DFT results

Within ωB97M-V//ωB97X-D3(BJ), the gas-phase dissociative electron attachment e⁻ + InCl(NEt2) → In(NEt2) + Cl⁻ (remark: not checked against measurements) is found to have a thermochemical threshold at 0 K of -1.11 eV.

Within PBE0-D3(BJ)//ωB97X-D3(BJ), the gas-phase dissociative ionization e⁻ + AlH3(NEtMe2) → AlH2(NEtMe2) + H⁺ + 2 e⁻ (remark: not checked against measurements) is found to have a thermochemical threshold at 0 K of 17.17 eV.

Within r²SCAN-D4//ωB97X-D3(BJ), the gas-phase DEA channel PH2(CH=CH2) + e⁻ → C2H3⁻ + PH2 (remark: not checked against measurements) is found to have a thermochemical threshold at 0 K of 2.69 eV.

the dissociative (e,2e) reaction of gas-phase CoCl2Br leading to neutral CoClBr and the Cl⁺ ion was studied in B2GP-PLYP-D3(BJ)//ωB97X-D3(BJ) (remark: not checked against measurements), where its thermochemical threshold at 0 K equals 14.60 eV.